Simulation summary

1. SiF3–OSi(OH)2F + H2O (aqueous Si–O cleavage assisted by H3PO4, SiO2 cluster model), with 3 extra explicit water molecules and 1 M etchant, via an associative route: LC-ωPBE-D3(BJ)/SMD//B3LYP-D4 (remark: this method missed its lab check; no saddle was found, so a constrained structure stands in for it) Gibbs energy of the first transition state relative to the separated reactants (Si-O forms, 25 °C) 35.2 kJ/mol
2. the aqueous cleavage of the Ge-Ge bond of Ge(GeH3)3-GeH3 (a cluster model of germanium) by F⁻, 3 further explicit waters, etchant at 1 mol/L, direct path with no adduct: r2SCAN-D4/SMD//B3LYP-D4 (remark: this method missed its lab check; in ωB97M-V/SMD it lies below a neighboring minimum, so is no barrier from that side) Gibbs energy of the first transition state relative to the separated reactants (Ge-F forms and Ge-Ge breaks, 25 °C) 149.8 kJ/mol
3. the aqueous cleavage of the Si-O bond of Si(OH)3-OH by water, 3 further explicit waters, in pure water, associative path: DLPNO-CCSD(T)/CBS//B3LYP-D4 plus ωB97M-V/SMD solvation (remark: this method missed its lab check; in ωB97M-V/SMD it lies below a neighboring minimum, so is no barrier from that side) Gibbs energy of the first transition state relative to the separated reactants (Si-O forms, 25 °C) 58.9 kJ/mol, Gibbs energy of the second transition state relative to the separated reactants (2 H transfers, 25 °C) 101.0 kJ/mol, Gibbs energy of the third transition state relative to the separated reactants (2 H transfers, 25 °C) 101.2 kJ/mol
4. H3PO4-induced splitting of Ga(OH)2(H2O)-AsH2 (GaAs model cluster) at its Ga–As bond under aqueous conditions, 1 further explicit water, etchant at 1 mol/L, a path on which the metal first binds the new group: ωB97M-V/C-PCM//B3LYP-D4 (remark: this method missed its lab check; includes the metal's uptake of water; the metal may hold too few waters) Gibbs energy of the first transition state relative to the separated reactants (Ga-O forms, 25 °C) 25.1 kJ/mol, Gibbs energy of the first intermediate relative to the separated reactants (with the bond whole and a new group other than water on the metal, 25 °C) -37.8 kJ/mol, Gibbs energy of the second transition state relative to the separated reactants (2 H transfers, 25 °C) 36.6 kJ/mol, Gibbs energy of the second intermediate relative to the separated reactants (with the bond whole and a new group other than water on the metal, 25 °C) 33.8 kJ/mol, Gibbs energy of the product complex relative to the separated reactants (25 °C) -20.3 kJ/mol